DFT results

* Ti2W2CN (space group I-4m2): GGA-PBEsol (remark: doubtful) electrical resistivity at 300 K 119.5 uOhm cm
* ZnZr3 (space group Cmcm), on the lattice of MgZr3: GGA-PBEsol (remark: doubtful) electrical resistivity at 300 K 192.5 uOhm cm
* LaTiCu2Ga (space group I-4m2), cell parameters taken from LaTiIr2Ga: GGA-PBEsol electrical resistivity at 300 K 79.3 uOhm cm
* WAg (space group P4/nmm): r²SCAN electrical resistivity at 300 K 16.9 uOhm cm
* La3O2S (space group P-3m1), cell parameters taken from La3N2S: r²SCAN electrical resistivity at 300 K 54.7 uOhm cm
* Sc2PN (space group R-3m): GGA-PBEsol electrical resistivity at 300 K 23.4 uOhm cm
* TiAu2Zn (space group I4/mmm), on the lattice of TiPd2Zn: r²SCAN electrical resistivity at 300 K 26.2 uOhm cm
* Sc3RuAg2 (space group P4/mmm): GGA-PBEsol electrical resistivity at 300 K 15.0 uOhm cm